* PbSnSe$_2$ (lead tin selenide) (R$\bar{3}$m), (11$\bar{2}$0) face, 4.3 Å thick layer: HSE06 hybrid DFT calculated band gap 1.82 eV
* Ru, Ag on a lattice site, 6.25% Ag substitution: r2SCAN+SOC density of states within about 0.4 eV of the Fermi level 0.905 states/eV per atom
* ZrNb$_4$CrC$_6$ (zirconium niobium chromium carbide) (P2/m): DFT-LDA (remark: not the ground state) density of states within about 0.4 eV of the Fermi level 0.423 states/eV per atom, spin polarisation near the Fermi level 15.05 %, largest spin moment on one atom 1.873 μB
* HgGePAs (Cc): DFT-LDA volume 23.5 Å³ per atom
* Sr2B2S5 (P1), neutral B-on-S antisite (site 3 of 5), 36-atom cell, from the pure elements: HSE06 hybrid DFT formation energy 5.54 eV
* InNbO3 (R-3), sheet, 2 layers: DFT-LDA electron affinity 3.40 eV
* TiVO4 (Imm2), (010) surface, 5.6 Å film: LDA+U largest spin moment on one atom 0.755 μB
* Cs$_2$NaFeBr$_6$ (cesium sodium iron bromide) (I4/mmm): MS-B86bl (remark: not the ground state) largest spin moment on one atom 3.920 μB